| compound | symmetry | system | functional | remark | total spin magnetic moment of the cell [μB] | maximum atom-resolved spin moment [μB] |
|---|---|---|---|---|---|---|
| Al3Ga4AsSb6 | P1, triclinic | neutral Ga vacancy (V_Ga) (site 3 of 4), supercell size: 42 atoms | DFT-PBEsol | doubtful: the moment doesn't fit the electron count, so bands are partly filled on this k-mesh | 1.195 | 0.108 |